Simulation summary

The dilute limit of Nb doping in B2 YRh [Pm-3m] was studied in r²SCAN, where its solution energy of Nb on the Y site equals 0.28 eV, its solution energy of Nb on the Y site at saturation equals 0.75 eV, its ΔV per Nb-for-Y substitution equals -6.5 Å³ and its binding energy E_bind of the Nb–vacancy pair (Nb on the Y sublattice) equals -0.04 eV.